Q: What does r²SCAN give for a (0001)-oriented Pd₆AuCd surface (P6̄m2, No. 187)?
A: The surface energy is 1.30 J/m2.